With r2SCAN+rVV10, we obtain for Al-doped antipolar orthorhombic Pbca Hf0.5Zr0.5O2 with 6.25% Al on the cation sites and 1.56% charge-compensating O vacancies on the O sites (in-plane cell vectors of the polar phase's (001) plane scaled by -3% biaxial strain, own orientation of lowest energy, one special quasi-random Hf15Zr15Al2O63 cell) a cell volume divided by the number of cation sites of 32.53 Å3 and an average in-plane stress (positive = tensile, negative = compressive) of -3.7 GPa.
With r2SCAN+rVV10, we obtain for a full inhibitor layer of dichlorodimethylsilane (bound by SiMe2Cl2 → SiC2H6* + 2 Cl*) on clean (110) facet of W (1.48 nm² periodic slab, molecular surface concentration 2.0 nm⁻²) (remark: this method missed its lab check on layers' densities and losses; its electronic state is in doubt) a mean per-molecule reaction energy (ΔE) of -3.46 eV and an energy change on re-adsorption of the most loosely bound inhibitor molecule of -3.30 eV.
With r2SCAN, we obtain for a S_O-N_O pair in monoclinic HfO2 (space group P2_1/c) (q = +1, 3-fold coordinated O site, host O–Hf bond lengths 2.04–2.14 Å) a Bader charge on a single Hf atom at 2.0 Å from the defect centre of 2.51 e, a Bader charge on a single O atom at 2.6 Å from the defect centre of -1.30 e, a 2-atom average of the Hf net atomic charge (Bader) at 2.7 Å from the defect center of 2.58 e, a 2-atom average of the O net atomic charge (Bader) at 2.7 Å from the defect center of -1.35 e, a Bader charge on a single Hf atom at 2.9 Å from the defect centre of 2.61 e and a Bader charge on a single O atom at 2.9 Å from the defect centre of -1.36 e.
Calculations on an O atom (bonded to 3 In; 1.70 Å from the defect) at interstitial H (charge +1; as a hydroxyl; nearest metals Ga at 2.3 Å, In at 2.5 Å, In at 2.8 Å, In at 3.1 Å and Zn at 3.2 Å) in amorphous InGaZnO4 quenched at 3 K/ps with r2SCAN (remark: such values missed their lab check; a learned potential made the glass) yield a C_Q (e²qQ/h) of ¹⁷O of -4.17 MHz and a η_Q of 0.80.
With PBEsol, we obtain for anatase TiO2 with 4 Ti replaced by Te in a supercell of 8 formula units (single quasirandom supercell with P1 symmetry at zero stress, a ≤ b along the ideal anatase axes) (remark: the same calculation in PBEsol on the r2SCAN+rVV10 structure missed its lab check; the anatase cell is partly reconstructed; functionals give different forms of the anatase cell) an electronic contribution to the permittivity along a of 5.96, a bb component of the electronic dielectric tensor of 5.62 and an electronic (ion-clamped) permittivity along c of 5.90.
With rev-vdW-DF2, we obtain for IrO2* dissociation to IrO* + O* at the (211) surface of iridium (remark: this method missed its lab check) an activation barrier relative to the adsorbed reactant of 0.36 eV.
With ωB97M-V/C-PCM//B3LYP-D4, we obtain for the aqueous cleavage of the In-O bond of In(OH)2(H2O)-OSn(OH)3 (a cluster model of an oxide of In, Ga, Zn or Sn, such as IGZO or ITO) by HF (plus 3 explicit H2O, etchant conc. 1 M, route beginning with attachment of the incoming group to the metal) (remark: this method missed its lab check; the metal has fewer neighbors than in many solids, so may react far more easily than its film; the metal may hold too few waters; ωB97M-V's barriers on metals are below measured ones; forms with a further bridge, which can be much lower, were left out) a ΔG‡(25 °C, largest rise from reactants or any earlier minimum) of 58.8 kJ/mol and a log10 of the pseudo-first-order Eyring rate constant per bond in s⁻¹ at 25 °C and 1 mol/L etchant of 2.5.
With scalar-relativistic CCSD(T), we obtain for an isolated pair of neutral Mo and Pt atoms (lowest electronic state found, head-on collision, by centre-of-mass energy) (remark: not checked against measurements) an apsis of the collision at 300 eV of 0.959 Å, an apsis of the collision at 1000 eV of 0.728 Å and an apsis of the collision at 3000 eV of 0.533 Å.
Calculations on anatase TiO2 with 5 Ti replaced by Sn in a supercell of 8 formula units (single quasirandom supercell with P2 symmetry at zero stress, a ≤ b along the ideal anatase axes) with LDA (remark: not checked against measurements; includes local shifts around the defects) yield an average a-axis polar displacement of titanium atoms of 0.004 Å, an average polar shift of Ti in the b direction of 0.004 Å, an average Ti polar off-centering along c of 0.000 Å and an ionic polarization P_ion (nominal charges) of 0.1 μC cm⁻².
Calculations on a top Ga atom (originally bonded to 3 F and 2 O) carrying 2 tfac (the surface has 2 F fewer; tfac = trifluoroacetylacetonate) on fluorinated β-Ga2O3(010) with 11.6 F/nm² (1.37 nm² slab cell) with r2SCAN+rVV10 (remark: a state may be metastable; the surface is metastable, as it has a lower form) yield an atoms-in-molecules (AIM) Bader charge of Ga of 2.10 e, a total net charge on the ligands (Bader) of -1.25 e, an outward displacement of the Ga atom of 0.13 Å, a shortest Ga–surface bond length of 1.87 Å and a CN of Ga to the surface (remaining bonds, excluding ligands) of 3.
Calculations on one impact of a neutral 42 eV Ar atom on (0001) face of graphite (incident along the normal, aimed at a point 0.1 Å from the highest C atom, on a line that passes 0.10 Å from C at the top and 1.36 Å from C at the top, slab at 0 K, at the moment of the greatest force on the projectile) with r2SCAN molecular dynamics (remark: one trajectory, not a mean) yield a force felt by the impacting particle of 43.1 eV/Å, a projectile distance to the closest carbon atom of 1.31 Å, a depth of the impinging particle referenced to the topmost atom of the host (positive downwards) of -0.98 Å and a projectile kinetic energy of 14.13 eV.
Calculations on the first transition state in the aqueous cleavage of the In-O bond of In(OH)2(H2O)-OGa(OH)2(H2O) (a cluster model of an oxide of In, Ga, Zn or Sn, such as IGZO or ITO) by H3PO4 (3 further explicit waters, etchant at 1 mol/L, a path on which the metal first binds the new group; at this point: In-O forms) with B3LYP-D4/C-PCM yield a length of the In–O bond to the leaving group of 2.164 Å, a magnitude of the imaginary frequency ν‡ of 58 cm-1, an incipient In–O bond length of 3.048 Å and an angle between the incoming and leaving groups at the reaction center of 84 deg.